Computed values

Calculations on m-hafnium oxide (ε_biax = -2.4% in the (001) plane) with MACE-MPA-0 (machine-learned potential) yield a total energy per atom referenced to zero strain of 16.70 meV atom⁻¹ and a half-trace of the in-plane stress tensor (compression negative) of -9.612 GPa.

With MACE-MPA-0 (machine-learned potential), we obtain for In2GaAlO6 (R3) (ε_biax = +1.5% in the (11-20) plane) a total energy per atom referenced to zero strain of 4.391 meV atom⁻¹ and a half-trace of the in-plane stress tensor (compression negative) of 4.111 GPa.

With MACE-MPA-0+D3(BJ) (machine-learned potential), we obtain for ordered W0.5Mo0.5S2 (P-6m2) (ε_biax = +0.5% in the (0001) plane) a total energy per atom referenced to zero strain of 0.936 meV atom⁻¹ and a half-trace of the in-plane stress tensor (compression negative) of 1.657 GPa.

Calculations on ordered Sn0.75Si0.25O2 (Immm) (ε_biax = +2.25% in the (001) plane) with rigid-ion Morse (force field) yield a total energy per atom referenced to zero strain of 14.91 meV atom⁻¹ and a half-trace of the in-plane stress tensor (compression negative) of 9.198 GPa.

Calculations on niobium tetrabromide (NbBr4) (C2/m) (ε_biax = +4.5% in the (100) plane) with DFT (LDA) yield a total energy per atom referenced to zero strain of 15.91 meV atom⁻¹ and a half-trace of the in-plane stress tensor (compression negative) of 1.999 GPa.

With DFT-PBEsol, we obtain for In7AlP3Sb5 (P3m1) (ε_biax = +1.6% in the (0001) plane) a total energy per atom referenced to zero strain of 4.124 meV atom⁻¹ and a half-trace of the in-plane stress tensor (compression negative) of 1.560 GPa.

Calculations on AlNbO4 (Cmmm) (+2.4% biaxial strain in the (010) plane, other dimensions held) with DFT-PBE yield a total energy per atom referenced to zero strain of 20.93 meV atom⁻¹ and a half-trace of the in-plane stress tensor (compression negative) of 12.95 GPa.

Calculations on Pb2SO5 (C2/m) (under biaxial strain of +2% in the (001) plane, other dimensions fixed) with PET-OMAD-S (machine-learned potential) yield a total energy per atom referenced to zero strain of 4.012 meV atom⁻¹ and a half-trace of the in-plane stress tensor (compression negative) of 1.906 GPa.

Calculations on In3GaTe2Se2 (P3m1) (-1% biaxial strain in the (0001) plane) with PET-OMAD-S+D3(BJ) (machine-learned potential) yield a total energy per atom referenced to zero strain of 1.335 meV atom⁻¹ and a half-trace of the in-plane stress tensor (compression negative) of -0.777 GPa.

With DFT-PBEsol, we obtain for TlGaTi2S6 (Pmm2) (-1.5% strain along [100], no Poisson relaxation) a total energy per atom referenced to zero strain of 2.069 meV atom⁻¹ and an applied uniaxial stress (σ > 0 for tension) of -1.605 GPa.

With DFT-r2SCAN, we obtain for cubic aluminum antimonide (ε_biax = +3% in the (111) plane) a total energy per atom referenced to zero strain of 18.73 meV atom⁻¹ and a half-trace of the in-plane stress tensor (compression negative) of 3.392 GPa.

Calculations on ordered In2S1.5Se1.5 (R32) (ε_biax = -2.4% in the (10-10) plane) with DFT-r2SCAN yield a total energy per atom referenced to zero strain of 8.713 meV atom⁻¹ and a half-trace of the in-plane stress tensor (compression negative) of -2.392 GPa.